First-principles data

HSE06@PBE predicts that zinc-blende GaP (space group No. 216) has a calculated VBM–CBM gap of 2.30 eV. As measured, it has a band gap of 2.35 eV.
HSE predicts that the (11-20) surface of BeZnS2 (space group No. 160) (film thickness 9.0 Å) has a calculated VBM–CBM gap of 3.70 eV.